a single Co adatom on Al(111) under 3% of biaxial compression | r²SCAN+rVV10 (remark: functionals disagree on its spin) | adatom–Al bond length (shortest) at the lowest-barrier diffusion transition state: 2.38 angstrom | vertical distance above the clean surface's outermost atom at the saddle of the minimum-barrier hop: 1.72 angstrom | q_Bader at the saddle point of the easiest hop: -1.26 e | adatom spin moment magnitude (Hirshfeld) at the lowest-barrier hopping saddle point: 1.90 Bohr magnetons